DFT results

film of Rh3Se8 on 4H-SiC (0001) | r²SCAN | interface energy 1.32 J/m²
film of PdSi on ZnO (000-1) | r²SCAN | interface energy 1.00 J/m²
film of ScPd3 on ZnO (0001) | r²SCAN | interface energy -1.95 J/m²
film of Ta5Si3 on Si (111), with Be segregated at the interface | r²SCAN | interface energy 1.24 J/m²
film of Nb3Au on α-Ga2O3 (11-20) | r²SCAN | interface energy -1.86 J/m²
Mo2C on AlGaAs2(001) | r²SCAN | interface energy 1.86 J/m²
LaPt5 on 6H-SiC(000-1) | r²SCAN | interface energy 0.55 J/m²
Ti2Pd3 on 4H-SiC(000-1) | r²SCAN | interface energy 1.51 J/m²
film of MoSi2 on GaN (10-10) | r²SCAN | interface energy 2.36 J/m²
film of RhO2 on β-Ga2O3 (-201) | r²SCAN | interface energy 1.30 J/m²
film of Pt3In on Si (111) | r²SCAN | interface energy -1.00 J/m²
film of Nb3Au on CdS (0001) | r²SCAN | interface energy -0.26 J/m²
film of NbCr2 on ZnO (10-10) | r²SCAN | interface energy -0.07 J/m²
film of CaSi on Si (111), with S segregated at the interface | r²SCAN | interface energy -0.23 J/m²
film of Gd5Si3 on 3C-SiC (110) | r²SCAN | interface energy 1.80 J/m²
film of Nb4N5 on Ga2AsP (110) | r²SCAN | interface energy 1.77 J/m²